Calculated properties

At the r2SCAN+rVV10 level, Ba2TiS4(010) surface (space group #62) (terminated by S over Ba2TiS2, from the bulk band edges) shows an ionisation energy of 5.95 eV.
According to r2SCAN meta-GGA, Ca2TeO5(11-2) surface (space group #15) (terminated by O over 2 O, from the bulk band edges) has an ionisation energy of 6.93 eV.
At the HSE06 hybrid DFT level, the (001) surface of Ba8Al10O5(BO3)12 (space group P-1) (ending in 2 Ba over O6B, from the bulk band edges) shows an ionisation energy of 5.55 eV.
At the HSE06 hybrid DFT level, the (100) surface of TiP2S6 (space group Fdd2) (ending in half a plane of S over S, P, half a plane of S and Ti, from the bulk band edges) shows an ionisation energy of 6.65 eV.